| compound | space group | functional | remark | energy of mixing from NbRhP and NbRhAs in the Pnma structure [meV/atom] |
|---|---|---|---|---|
| AsNb2PRh2 | P21/m, monoclinic | optB86b-vdW | doubtful: it includes the strain energy of another functional's geometry | 0.292 |